rhombohedral chromium nitride Cr3N2 [R-3c] by r2SCAN → 3d-projected electron count per Cr site in the occupied bands 4.7, normalized first moment of the occupied Cr 3d projected density of states about EF -2.66 eV, 2p-projected electron count per N site in the occupied bands 4.2, normalized first moment of the occupied N 2p projected density of states about EF -6.07 eV
orthorhombic Hf-Cu-Al compound HfCu6Al [Pmm2] by r2SCAN → 5d-projected electron count per Hf site in the occupied bands 3.4, normalized first moment of the occupied Hf 5d projected density of states about EF -3.07 eV, 3d-projected electron count per Cu site in the occupied bands 9.7, normalized first moment of the occupied Cu 3d projected density of states about EF -3.65 eV, 3p-projected electron count per Al site in the occupied bands 2.8, normalized first moment of the occupied Al 3p projected density of states about EF -4.08 eV